ZrTaSi(001) (space group #139), slab thickness = 7.3 Å; HSE03 (remark: doubtful); near-Fermi-level density of states (DOS, window half-width ≈ 0.2 eV): 0.486 states/eV per atom
K2MoO3S (space group #12), neutral O monovacancy (2-fold site), 28-atom supercell, elemental reference states; DFT (PBEsol); formation energy E_f: 4.95 eV